| Formula | Space group | Theory | Lattice constant a [angstrom] | Lattice constant c [angstrom] | Calculated density [g/cm³] | Mean distance to the closest neighbouring atom [angstrom] |
|---|---|---|---|---|---|---|
| ordered Cd0.5Hg0.5Se | P3m1 | PBEsol | 4.324 | 7.055 | 6.847 | 2.642 |
| TiIrSi2 | P4/mmm | PBE | 3.961 | 3.545 | 8.848 | 2.658 |